First-principles data

Compound, Space group, System, Functional, Remark, Result
"W (110), bare", -, "reaction CHO2* → H* + CO2 at a full inhibitor layer of HCOOH (bound by HCOOH → CHO2* + ½ H2; 7.4 per nm²), 1.48 nm² cell", transition-state theory on optB88-vdW//r2SCAN+rVV10, r2SCAN+rVV10 missed its lab check on layers' densities and losses; a higher saddle may lie on the way, Arrhenius activation energy of the forward reaction (250 °C) 1.48 eV; log10 of the rate constant of the forward reaction in s⁻¹ (250 °C) -0.5; log10 of the reverse rate constant in s⁻¹ (250 °C) 4.2
amorphous HfO2 with 6.7 OH per nm², -, "reaction Si(nPr)(OMe)3 → Si(nPr)(OMe)2* + OMe* (with further changes of bonds; Si(nPr)(OMe)3 = trimethoxy(propyl)silane), 1.19 nm² cell", r2SCAN+rVV10, one patch of a glass that a learned potential made; other bonds change too, length of the new Si-O bond in the product 1.61 Å; length of the new O-Hf bond in the product 2.32 Å
gaseous GaMe(NH2)2, -, name: diamido(methyl)gallium, r2SCAN-D4//ωB97X-D3(BJ), not checked against measurements; the ion is at best metastable, adiabatic electron affinity -0.18 eV; anion vertical detachment energy 0.37 eV
"InGaZnO₄ (amorphous, low density, 5.24 g/cm³)", -, "O atom (neighbours Ga at 1.84 Å (which has 4 O), Zn at 1.85 Å (3 O), Zn at 1.90 Å (3 O); 2.82 Å from the defect) at an O vacancy (charge 0; the missing O was bonded to 1 In and 3 Zn; nearest metals Zn at 1.8 Å, In at 1.9 Å, Zn at 2.3 Å and Zn at 2.7 Å)", r2SCAN meta-GGA, not checked against measurements; a learned potential made the glass; with the core hole its sign may differ, initial-state O 1s binding-energy shift (relative to its element's mean in the defect-free film) 0.25 eV; initial-state O 1s binding-energy shift (relative to the same atom without the defect) 0.74 eV
antiparallel PtSe₂/HfS₂ heterobilayer (PtSe₂ on top) sliding from AbC AcB to AbC BaC stacking, -, "sites lettered from the bottom, anions in capitals, strained to a common lattice", rev-vdW-DF2, not checked against measurements; sensitive to the choice of valence shells, interlayer binding energy (in AbC AcB stacking) 18.60 meV/Å²; sliding barrier (out of AbC AcB stacking) 22.33 meV per unit cell; sliding barrier per area (out of AbC AcB stacking) 1.922 meV/Å²; sliding barrier (out of AbC BaC stacking) 6.54 meV per unit cell; peak interlayer shear stress (out of AbC AcB stacking) 382 MPa
gas-phase dissociative ionization e⁻ + Zr(NMe2)(OH)3 → Zr(NMe2)(OH)2 + OH⁺ + 2 e⁻, -, -, r2SCAN-D4//ωB97X-D3(BJ), not checked against measurements, thermochemical threshold energy at 0 K 18.17 eV
wurtzite gallium(III) nitride, "P6₃mc, #186", "fluorine–arsenic defect pair (F_{N}–As_{N}), charge +2, atom: As with 4 Ga at 2.23 to 2.28 Å, part of the defect", PBEsol ΔSCF on r2SCAN geometries, such values missed their lab check, core-level As 3d binding-energy shift (relative to As on Ga's site at charge +2) -3.76 eV
beta-trisilicon tetranitride, "P6₃/m, #176", "oxygen–phosphorus defect pair (Oᵢ–P_{Si}), in its lowest form at each charge", HSE06 hybrid DFT, not checked against measurements, "lowest principal value of the elastic dipole (positive if it expands the crystal) (charge -1, Fermi level at the valence band top) -5.7 eV; middle principal value of the elastic dipole (positive if it expands the crystal) (charge -1, Fermi level at the valence band top) 5.8 eV; highest principal value of the elastic dipole (positive if it expands the crystal) (charge -1, Fermi level at the valence band top) 9.0 eV"
a-Al₂O₃ slab with 7.2 surface OH per nm², -, "bis(ethylbenzene)molybdenum adsorbed on a full inhibitor layer of acetic acid (bound by AcOH + OH* → C2H3O2* + H2O; 5.4 per nm²), 1.11 nm² cell", rev-vdW-DF2//r2SCAN+rVV10, not checked against measurements; one patch of a glass that a learned potential made; the reference layer relaxed to a lower form; the slab has a lower form, molecular adsorption energy (negative if bound) -0.67 eV
O-deficient site (V_O) with added N close to the a-HfO₂/a-InGaZn₄O₇ interface, -, 1.8 Å into the amorphous InGaZn4O7 from interface 1, HISS, one site in one model; a metastable level in HSE06; the glass itself may hold the carrier; the same calculation in HSE06 missed its lab check, transition level above valence band of amorphous InGaZn4O7 (0/-1) 2.76 eV
the gas-phase dissociative ionization e⁻ + RuH4 → RuH3 + H⁺ + 2 e⁻, -, -, r2SCAN-D4//ωB97X-D3(BJ), not checked against measurements, thermochemical threshold energy at 0 K 16.48 eV
polar orthorhombic (Pca21) HfO2 with Al on 12.5% of the cation sites and compensating vacancies on 3.12% of the O sites, -, "(111) film at -2% biaxial strain, one quasi-random Hf28Al4O62 cell", r2SCAN+rVV10, a more distorted form of the stress-free polar phase is lower, volume per cation site 31.93 Å³; mean polar displacement of the anions from their fluorite sites 0.222 Å; mean in-plane stress (positive if tensile) -7.8 GPa
gaseous FeI(CO)3, -, name: tricarbonyliodoiron, ωB97X-D3(BJ), a ground state's spin is unsure, Fe-I distance 2.528 Å; shortest Fe-C distance (center to ligand) 1.794 Å; longest Fe-C distance (center to ligand) 1.859 Å; smallest C-Fe-C angle 94 degrees; largest C-Fe-C angle 173 degrees; smallest C-Fe-I angle 86 degrees
amorphous In-Ga-Zn oxide (In:Ga:Zn = 1:1:2), -, "In atom (with a share of the trapped electrons; neighbours O at 2.10, 2.14, 2.20 and 2.43 Å; nearest metal Zn at 2.76 Å; 3.35 Å from the defect) at an O vacancy holding one H (charge -1; as H on metal; the missing O was bonded to 1 In, 1 Ga and 2 Zn; nearest metals Zn at 1.9 Å, Zn at 1.9 Å, In at 2.5 Å, Ga at 2.9 Å and In at 3.4 Å)", r2SCAN meta-GGA, "such values missed their lab check, which had only other elements; a learned potential made the glass; it may ionize in a larger cell; metals trap two of the electrons, and in HSE06 such forms are almost never as stable as charge +1; includes a lasting rearrangement of the glass", quadrupole coupling C_Q of ¹¹⁵In -261 MHz; field-gradient asymmetry η 0.52
2H-molybdenum(IV) sulfide, "P6₃/mmc, #194", "niobium–nitrogen defect pair (Nb_{Mo}–N_{S}), 2H polytype, at the measured lattice, charge 0, Cs symmetry", RPBE, -, mean distance from N to 2 Mo neighbours (for the defect's N) 1.998 Å
gas-phase dissociation Si(nBu)F2 → SiF2 + nBu, -, -, B2GP-PLYP-D3(BJ)//ωB97X-D3(BJ), not checked against measurements, bond dissociation energy at 0 K 1.67 eV